## interfacial N dangling bond backed by two Si and one Ga, with F added, in Si3N4 on the polar faces of GaN, interface 1, GaN (0001) (Ga face)/amorphous Si3N4, d = 1.4 Å into the Si3N4
r2SCAN results
remark: one site in one model; the site was built around H, so may be tight; a lower structure may be missing; not checked against measurements
Eb (>0 bound) vs. interstitial F at 4.7 Å in a-Si3N4, EF at mid-gap of GaN: -1.97 eV
energy gained by binding F, relative to interstitial F 4.7 Å into a-Si3N4, for EF at the GaN conduction-band edge: -4.33 eV